Simulation summary

Formula  Symmetry  Case  Functional  Result
Ga2In4Se3S3  Cm, No. 8  -  PBE+D3(BJ)  a 11.16 Å; unit-cell parameter b 3.921 Å; c-axis length 14.04 Å; mass density 5.374 g cm⁻³; average nearest-neighbor distance ⟨d_NN⟩ 2.560 Å; lattice parameter β (conventional cell) 110.5 deg
Ni5Pt3Si8  Cm, No. 8  -  DFT-PBE  a 11.66 Å; unit-cell parameter b 6.904 Å; c-axis length 5.348 Å
CaMoO4  I41/a  Ta substituting for Mo, 25% Ta  DFT (LDA)  a 5.150 Å; c-axis length 10.96 Å; mean distance between the dopant and its 4 nearest neighbours 1.860 Å; change in cell volume per atom -0.333 %
NbTa5C6  C2/m, No. 12  -  DFT-PBEsol  a 10.42 Å; unit-cell parameter b 3.146 Å; c-axis length 8.869 Å; mass density 13.50 g cm⁻³; average nearest-neighbor distance ⟨d_NN⟩ 2.212 Å; lattice parameter β (conventional cell) 115.1 deg